DFT results

Crystal & Case & Method & Remark & Monolayer height, measured from the uncoated surface's highest atom to the molecules' highest atom with H omitted [Å] \\
\hline
pristine (10-10) face of GaN & ordered monolayer of the carboxylic acid C7HF5O2 (R-COOH → RCOO* + H*, R = pentafluorophenyl, H* on a surface anion), molecules packed at 3.04 per nm², 1 to a cell & rev-vdW-DF2 & this kind of calculation missed its lab check & 6.6 \\
pristine (111) facet of Al & ordered monolayer of the thiol C2H6S (R-SH → RS* + ½ H2, R = ethyl), molecules packed at 4.15 per nm², 2 to a cell & rev-vdW-DF2 & this kind of calculation missed its lab check & 4.3 \\
pristine (111) facet of Rh & ordered monolayer of the alkyne C12H5F17 (R-C≡CH → RCC* + ½ H2, R = 1H,1H,2H,2H-perfluorodecyl), molecules packed at 3.22 per nm², 2 to a cell & rev-vdW-DF2 & this kind of calculation missed its lab check & 13.7 \\
pristine (110) face of RuAl & ordered monolayer of the phosphonic acid C8H19O3P (R-PO(OH)2 → RPO3* + H2, R = octyl), molecules packed at 3.99 per nm², 1 to a cell & rev-vdW-DF2 & this kind of calculation missed its lab check; r2SCAN+rVV10's magnetism here may be an artefact & 10.2 \\
pristine (110) surface of rutile TiO₂ & ordered monolayer of the alcohol C4H10O (R-OH → RO* + H*, R = butyl, H* on a surface anion), molecules packed at 2.61 per nm², 1 to a cell & rev-vdW-DF2 & this kind of calculation missed its lab check; sensitive to the slab's thickness & 2.9 \\